DFT results

HISS run on an O vacancy with added H near the interface of SiO2 on the polar faces of 4H-SiC, 3.1 Å into the amorphous SiO2 from interface 1, the Si face, (0001), of 4H-SiC against SiO2 (remark: one site in one model; its rebonding leaves an atom further out short of a bond; the same calculation in HSE06 missed its lab check) finished: Fermi level above the 4H-SiC VBM at which charge states 0 and -1 have equal formation energy = 3.58 eV